DFT results

* tetragonal CuAu2BiSe4 (space group No. 121): HSE (remark: doubtful: the cell and its end members may not have kept one structure) mixing energy relative to Cu3BiSe4 and Au3BiSe4 in the I-42m structure 8.412 meV per atom